First-principles data

Task: estimate the r²SCAN result for a (01-12) slab of BLaN2 (R-3c).
Answer: surface energy 1.22 J/m^2

Q: What does r²SCAN give for the (120) surface of MgZn4O5 (Pna21)?
A: The surface energy is 1.19 J/m^2.